1. reaction Al(C2H5)(acac)* → Al(acac)* + C2H5* on Al/Cu-terminated η2-CuAl(001) (axes b < c < a), acac: acetylacetonate: harmonic transition-state theory on RPBE//rev-vdW-DF2 (remark: the barrier may be too low, as DFT didn't follow the whole path; a much lower path may exist) log₁₀ of the forward rate constant k_f (s⁻¹) at 200 °C 0.4, log₁₀ of the forward rate constant k_f (s⁻¹) at 300 °C 2.8, log₁₀ of the forward rate constant k_f (s⁻¹) at 400 °C 4.5, log10 of the backward rate constant in site⁻¹ s⁻¹ at 300 °C and unit coverages 8.1
2. clean (001) surface of InAs in the β2(2×4) structure, reaction HCl(g) → Cl* + H* (dissociative adsorption) at the two atoms of one dimer (bare As and bare As), topmost dimer, cell area 2.96 nm²: rev-vdW-DF2//r2SCAN+rVV10 (remark: not checked against measurements) E_ads of the unreacted molecule (negative = bound) -0.27 eV, overall reaction energy, from the separated reactants to the product 0.33 eV
3. strontium-doped Hf0.5Zr0.5O2 in the polar Pca2_1 phase, Sr on 6.25% of cation sites with compensating V_O on 3.12% of O sites, on a (001) polar-phase template at +2% epitaxial strain, in its own energetically favored orientation, one Hf15Zr15Sr2O62 quasirandom configuration: HSE06 on r2SCAN+rVV10 geometries (remark: not checked against measurements) shift of the highest occupied level from its position in the polar Pca2_1 film, using anion alignment -0.03 eV, conduction-band offset relative to the polar Pca21 film (anion-aligned) 0.08 eV
4. interstitial H in a stack of monoclinic HfO2(010) between Mo(110) electrodes, 3.5 Å from the electrode's outer plane at interface 1, in the monoclinic HfO2, 9.4×10¹³ per cm²: LAK (remark: one site in one model; the defect moves or rebonds away from this site; only its sign was checked against measurements) shift of the metal/oxide barrier for electrons (positive toward higher effective work function) -0.09 eV
5. Co(0001) (clean surface), Cl atom (in ClMoO2; bonded to Mo) of the adsorbed product of the step MoO2Cl2 → MoO2Cl* + Cl*, at a coverage of 1.19/nm²: RPBE ΔSCF on r2SCAN+rVV10 geometries (remark: its lab check passed, but had no case like this; the product may have lower forms) BE(Cl 2p3/2) relative to the Fermi edge with single-line experimental calibration 198.52 eV
6. VN [P-6m2, hexagonal], vacancy-mediated Re diffusion, substituting for V, as a complex with a vacant V site: r2SCAN net Bader charge of the Re atom in the transition state 1.25 e, transition-state rhenium magnetic moment 0 μB, saddle-point relaxation volume 3.4 Å3, nearest rhenium-nitrogen distance at the transition state 1.89 angstrom
7. α-cristobalite SiO2(101) with 4.9 single silanols per nm², reaction O-Si(NCO)3* + H2O → O-Si(NCO)2(OH)* + HNCO (co-reactant's ligand exchange; following O-H* + Si(NCO)4 → O-Si(NCO)3* + HNCO; the grafted Si is bonded to one O of the surface), 1.63 nm² cell: HSE06-D3(BJ)//r2SCAN+rVV10 computed E_gap (thin slab, incl. surface states, before reaction) 7.24 eV, highest occupied level of the slab relative to the vacuum level before the reaction -8.60 eV, slab LUMO energy relative to vacuum before the reaction step -1.36 eV, computed thin-slab E_g at the TS including surface states 6.77 eV, computed thin-slab band gap including surface states after the reaction and removal of any gaseous product 7.48 eV, post-reaction HOMO level of the slab relative to E_vac (any gaseous by-product removed) -8.85 eV
8. TiN [Fm-3m, cubic], ordered alloy with Cr substituting for 1 of 8 Ti atoms, neutral Ti7CrN8 cell of symmetry Fm-3m, in tension along [100], other stresses relaxed: r2SCAN (remark: the structure may change to another form before the highest stress; the magnetic moment jumps along the path) dilatation at 22.5% applied strain in tension 15.3 %, dilatation at 25% applied strain in tension 17.0 %
9. AlH(iPr-amd) adsorbed on Al-terminated NiAl(100), iPr-amd: N,N'-diisopropylacetamidinate: rev-vdW-DF2 maximum C-N bond length within the adsorbate 1.57 angstrom, Al–H bond distance in the adsorbate 1.60 angstrom
10. gaseous Co(SiCl3)(CO)3: PW6B95-D3(BJ)//ωB97X-D3(BJ) relative energy of the triplet state (singlet taken as zero) 20.1 kJ mol⁻¹
11. acetylacetone (enol) adsorbed on AlN(10-10), with one NH2 on each top Al and one H on each top N, coverage 1.08 per nm², intact: r2SCAN+rVV10 (remark: not checked against measurements; at best metastable, as a reacted form is lower in r2SCAN+rVV10) energy of adsorption, negative when adsorption is favorable -0.55 eV
12. hydrogen-covered germanium (111) surface, neutral Te atom on Ge's site, slab model with a 1.25 nm² lateral cell: r2SCAN+rVV10 (remark: includes a rearrangement of the surface) mean Te–host bond length with Te one atomic layer below the topmost layer 2.70 angstrom, avg. Te-host bond length (Te in atomic layer 3) 2.68 angstrom
13. the reaction Ir(acac)3* → Ir(acac)2* + acac* on Ir(211) precovered with 5.5 H per nm², 1.82 nm² cell, acac: acetylacetonate: harmonic transition-state theory on rev-vdW-DF2 (remark: this method missed its lab check on clean surfaces' barriers; any barrier to entering the layer is left out; DFT didn't follow the whole path; may be too fast, as any rise to the separated fragments isn't counted) log10 of the reactive sticking probability at 300 °C, assuming no blocking by the layer -0.4
14. amorphous Ga-Zn oxide (Ga:Zn = 1:1), Zn atom (bonded to 5 O at 1.86 to 2.35 Å), defect-free, quenched sample 8: LAK on r2SCAN geometries (remark: such values missed their lab check; a learned potential made the glass) C_Q(⁶⁷Zn) -32.3 MHz
15. bare GaN(10-10), O atom (bonded to H and O; donating an H bond to N) of intact adsorbed H2O2, coverage 1.01 per nm²: r2SCAN+rVV10 (remark: at best metastable, as a reacted form is lower) O–H bond length 1.05 angstrom, bond length d(O-O) 1.47 angstrom, H···N distance of the donated hydrogen bond 1.58 angstrom, perpendicular height above the outermost heavy atom of the adsorbate-free substrate 2.1 angstrom
16. an O vacancy with added F near the interface of amorphous ZrO2 on amorphous Al2O3, 0.9 Å into the amorphous Al2O3 from interface 1: HSE06 (remark: one site in one model; this method missed its lab check) isotropic HFCC (91Zr) of the atom with the largest spin population, charge state 0 46.7 MHz
17. single Sn adatom at a close-packed step on the W(110) surface: RPBE (remark: the same calculation in r2SCAN+rVV10 missed its lab check on metal adatoms) ΔE_ads at the bottom of the step, from the free atom (negative for exothermic adsorption) -4.451 eV
18. product complex for the gas-phase protonolysis reaction WOF4 + HBr → WOBrF3 + HF, multiplicity = 1: PBE0-D3(BJ)//ωB97X-D3(BJ) (remark: not checked against measurements) enthalpy minus the summed enthalpies of the isolated reactants, all at 298 K -8.4 kJ mol⁻¹
19. reaction HCOOH* + O* → HCOO* + OH* on Mo(110) precovered with 6.2 O per nm², slab area 1.12 × 10⁻¹⁴ cm² per cell: optB88-vdW//rev-vdW-DF2 (remark: the same calculation in rev-vdW-DF2 missed its lab check on clean surfaces' barriers; the layer rearranges into a higher form than its reference, and a lower one may exist) activation energy E_a (reference: reactants adsorbed separately) 0.25 eV
20. monoclinic HfO2 [P2_1/c, monoclinic], Y atom occupying a Hf lattice site complexed with a Li interstitial, charge -1, spin 1/2, about C1 symmetry, nucleus: O with 4 Hf at 2.11 to 2.25 Å, 2.14 Å from the atom with the most spin: HSE06 (remark: this charge is never the stable one) isotropic part of the ¹⁷O hyperfine tensor -3.69 MHz, ¹⁷O dipolar hyperfine coupling T (A∥ = a_iso + 2T) -6.99 MHz, ¹⁷O NQCC -0.67 MHz, electric field gradient asymmetry parameter 0.47, Voronoi spin population of the atom 0.088 electrons, N_p↑ − N_p↓ in the atom's PAW sphere 0.020 electrons
21. InP [F-43m], ordered alloy with Sb on 1 of 8 P sites, neutral In8P7Sb cell of symmetry F-43m, in tension along [111], other stresses relaxed: r2SCAN σ_true at 15% tensile strain 11.2 GPa, σ_true at 17.5% tensile strain 11.0 GPa, σ_true at 20% tensile strain 7.44 GPa
22. Cu(CH3N(CH3)CH2C(CH3)O)* -> Cu* + CH3N(CH3)CH2C(CH3)O* on θ-CuAl2(101), Al/Cu terminated: harmonic transition-state theory on r2SCAN+rVV10//rev-vdW-DF2 (remark: the same calculation in rev-vdW-DF2 missed its lab check on barriers; the saddle has no imaginary mode on a rigid slab; the barrier may be too low, as DFT didn't follow the whole path; an earlier saddle may be higher) log₁₀ of the forward rate constant k_f (s⁻¹) at 200 °C 7.4, log₁₀ of the forward rate constant k_f (s⁻¹) at 300 °C 8.3, log₁₀ of the forward rate constant k_f (s⁻¹) at 400 °C 8.9, log10 of the backward rate constant in site⁻¹ s⁻¹ at 300 °C and unit coverages 5.1
23. Al on Si's site with added H near the interface of nitrided SiO2 on the polar faces of 4H-SiC, 0.5 Å into 4H-SiC from interface 1, Si face (0001) of 4H-SiC against nitrided SiO2: HSE06 (remark: one site in one model) net spin moment, q = -2 0.00 μB
24. AlH(CH3)2* → Al(CH3)2* + H* on Sc-precovered Al/Sc-terminated Al3Sc(111) (10.3 Sc/nm²), slab area 1.16 × 10⁻¹⁴ cm² per cell: rev-vdW-DF2 r(Al···H) of the scissile bond in the transition structure 2.15 angstrom, absolute value of the transition-state imaginary frequency, frozen slab 319 cm⁻¹, transition-state net Bader charge of the adsorbate -1.93 e, zero-point vibrational energy correction to the forward reaction barrier -0.10 eV
25. HfO2 (polar orthorhombic, No. 29) doped with Al and Nb on 6.25% and 6.25% of the cation sites respectively, uniform cation-plane-crossing switching path through Pbcm (oxygen crosses), (001) film, ε_biax = 0%, one quasirandom Hf28Al2Nb2O64 cell: HSE06 on r2SCAN+rVV10 geometries computed energy band gap (at the transition state) 4.7 eV
26. tetragonal BaTiO3 [P4mm, tetragonal], Nb atom occupying a Ba lattice site: HSE06 (remark: the perfect host is probably unstable at 0 K; less sure for a partly filled d or f shell; the host's gap is unsure) triple donor level (3+/2+) above E_v 2.42 eV, triple donor level (3+/2+) below E_c 0.93 eV, double donor level (2+/+) above E_v 3.28 eV, double donor level (2+/+) below E_c 0.06 eV
27. monoclinic ZrO2 [P21/c], Al on Zr's site next to interstitial H, charge +1, spin 1/2, about C1 symmetry, nucleus: O with 1 Al at 1.98 Å and 3 Zr at 2.22 to 2.70 Å, 2.47 Å from the atom with the most spin: r2SCAN on HSE06 geometries (remark: a lower, rearranged state exists; in a test radical the isotropic part was over 25% off the all-electron value) isotropic part of the ¹⁷O hyperfine tensor -26.7 MHz, ¹⁷O dipolar hyperfine coupling T (A∥ = a_iso + 2T) -22.9 MHz
28. HCOOH* dissociation to HCOO* and H* on the Rh(211) surface with 1.7 preadsorbed EtCp ligands per nm², slab area 1.78 × 10⁻¹⁴ cm² per cell: rev-vdW-DF2 (remark: not checked against measurements) reaction energy for separately adsorbed reactants and products -0.91 eV
29. initially clean Ge(100)-p(2×2) (asymmetric dimers) with 1.6 HCl/nm² added, recoil ejection of H from the surface, PKA: H with 1 H–Ge bond to the surface, depth from topmost atom: 0.51 Å, E_PKA = 3.286 eV, direction: outward normal, cell: 1.28 nm², temperature: 0 K, one trajectory: r2SCAN molecular dynamics mag. moment on the H (atomic spheres, 2.28 fs) 0.00 μB, mag. moment on the H (atomic spheres, 5.34 fs) 0.00 μB, mag. moment on the H (atomic spheres, 10 fs) 0.33 μB, mag. moment on the H (atomic spheres, 16.69 fs) 0.36 μB
30. SnF4(001), reaction Sn(CF3COO)3* + F* → Sn vacancy + SnF(CF3COO)3(g) at a top Sn atom (originally bonded to 6 F), 1.65 nm² cell: RPBE//r2SCAN+rVV10 (remark: not checked against measurements; a state may be metastable) energy cost of releasing the etch product from the surface into the gas phase 0.39 eV
31. WN [Pm-3m, cubic], Y atom occupying a W lattice site, Δμ_i ≤ 0 and vacancy E_f ≥ 0 as the only bounds on the rich limits, no limits from other compounds: PBEsol on r2SCAN geometries (remark: not checked against measurements) solution energy of Y under W-rich conditions, relative to bulk Y 1.28 eV, solution energy of Y under N-rich conditions, relative to bulk Y 0.19 eV
32. wurtzite BeO, Ar interstitial: r2SCAN nearest-neighbour Ar–Be distance, charge state 0 1.80 angstrom, nearest-neighbour Ar–Be distance, charge state -2 1.99 angstrom, nearest-neighbour Ar–Be distance, charge state -4 1.85 angstrom